Computed values

rev-vdW-DF2 run on CF2 on an otherwise clean Cu(110) surface, molecularly adsorbed at 0.93 per nm² finished: length of the shortest adsorbate-to-surface C-Cu bond = 1.99 Å